First-principles data

alpha-hexalithium uranate by PBEsol => static ε_r 6.9